Simulation summary

Q: What does scalar-relativistic r2SCAN give for a neutral Al atom interacting with a neutral Sb atom in vacuum (spin treatment: unrestricted, state: lowest found)?
A: The ⟨S²⟩ value at R = 1.2 Å is 0.00, the ⟨S²⟩ value at R = 1.3 Å is 0.00, the ⟨S²⟩ value at R = 1.4 Å is 0.00, the ⟨S²⟩ value at R = 1.5 Å is 0.00, the ⟨S²⟩ value at R = 1.6 Å is 0.00 and the ⟨S²⟩ value at R = 1.8 Å is 0.00.

Q: What does scalar-relativistic r2SCAN give for a neutral Mo atom interacting with a neutral Ag atom in vacuum (spin treatment: unrestricted, state: lowest found)?
A: The ⟨S²⟩ value at R = 1.3 Å is 3.79, the ⟨S²⟩ value at R = 1.4 Å is 3.78, the ⟨S²⟩ value at R = 1.5 Å is 8.76, the ⟨S²⟩ value at R = 1.6 Å is 8.76, the ⟨S²⟩ value at R = 1.8 Å is 8.77 and the ⟨S²⟩ value at R = 2 Å is 8.81.

Task: estimate the scalar-relativistic r2SCAN result for a neutral In atom interacting with a neutral W atom in vacuum (spin treatment: unrestricted, state: lowest found).
Answer: ⟨S²⟩ value at R = 0.4 Å 4.50, ⟨S²⟩ value at R = 0.45 Å 0.75, ⟨S²⟩ value at R = 0.5 Å 0.76, ⟨S²⟩ value at R = 0.6 Å 1.36, ⟨S²⟩ value at R = 0.7 Å 0.76 and ⟨S²⟩ value at R = 0.8 Å 0.77

Q: What does scalar-relativistic r2SCAN give for a neutral Ni atom interacting with a neutral Ag atom in vacuum (spin treatment: unrestricted, state: lowest found)?
A: The ⟨S²⟩ value at R = 0.3 Å is 0.75, the ⟨S²⟩ value at R = 0.35 Å is 0.76, the ⟨S²⟩ value at R = 0.4 Å is 3.76, the ⟨S²⟩ value at R = 0.45 Å is 0.82, the ⟨S²⟩ value at R = 0.5 Å is 0.76 and the ⟨S²⟩ value at R = 0.6 Å is 0.76.